First-principles data

* 2H-WS2, (C_S–V_S) defect complex, 2H stacking, experimental cell dimensions, defect charge 0, trigonal C3v configuration: DFT (PBEsol) average C–W bond length over 3 bonds to the defect C 1.971 Å